DFT results

r²SCAN with HSE06 band edges predicts that Sn on In's site in CuInHfS4 (space group Imma) has a transition level above valence band (+1/0) of 1.28 eV, a transition level below conduction band (+1/0) of 0.02 eV, a transition level above valence band (0/-1) of 1.28 eV and a transition level below conduction band (0/-1) of 0.02 eV. r²SCAN with HSE06 band edges predicts that the Ge_Mg defect in MgGeO3 ilmenite (remark: further charges may be stable) has a transition level above valence band (+2/0) of 4.13 eV and a transition level below conduction band (+2/0) of 1.81 eV.